W2S3Se (Pmc21), sheet, 1 layer | GLLB-SC | calculated energy band gap: 2.5 eV
ZrGeSi4N8 (Pm) | PBEsol | calculated energy band gap: 2.5 eV
tetragonal Fe2CoAl (110) surface (#123), 7.7 Å film | PBEsol | calculated energy band gap: 0.0 eV
3R-MoS2 | r2SCAN | calculated energy band gap: 0.9 eV
monoclinic Li6ZnGa2 (#12) | PBEsol | calculated energy band gap: 0.0 eV
cubic Pb2TiSnO6 (#225) | PBE | calculated energy band gap: 2.5 eV
trigonal HfSTe (#156), 2D form, 4 layers | PBE | calculated energy band gap: 0.0 eV
monoclinic AlNbO4 (001) surface, 12.4 Å film | PBE | calculated energy band gap: 3.3 eV